rhombohedral Cs3SbS3 in R3m; r2SCAN meta-GGA; magnetization M 0.00 Bohr magnetons per atom
orthorhombic GdPdP (gadolinium palladium phosphide) in Pnma; r2SCAN meta-GGA; magnetization M 2.34 Bohr magnetons per atom
Li5PrO4 in C2/m; r2SCAN meta-GGA (remark: 4f moments left out); magnetization M 0.00 Bohr magnetons per atom
hexagonal Li-Sm compound Li2Sm in P63/mmc; r2SCAN meta-GGA (remark: 4f moments left out); magnetization M 0.00 Bohr magnetons per atom
orthorhombic LiCaAs (lithium calcium arsenide) in Pnma; HSE06 hybrid DFT; magnetization M 0.00 Bohr magnetons per atom
TlVI3 in P63/mmc; r2SCAN+rVV10; magnetization M 0.00 Bohr magnetons per atom
orthorhombic barium monoxide in Cmcm; r2SCAN meta-GGA; magnetization M 0.00 Bohr magnetons per atom
rhombohedral CsNaLu2O4 (cesium sodium lutetium oxide) in R-3m; HSE06 hybrid DFT; magnetization M 0.00 Bohr magnetons per atom
monoclinic diiodine tetroxide in C2; r2SCAN+rVV10; magnetization M 0.00 Bohr magnetons per atom
NaMn3O6 in Cmcm; r2SCAN meta-GGA (remark: the magnetic order is undecided); magnetization M 0.00 Bohr magnetons per atom
cubic perovskite barium zirconium trisulfide; r2SCAN+rVV10; magnetization M 0.00 Bohr magnetons per atom
hexagonal PaIr3B2 (protactinium iridium boride) in P6/mmm; r2SCAN meta-GGA (remark: the magnetic order is undecided); magnetization M 0.15 Bohr magnetons per atom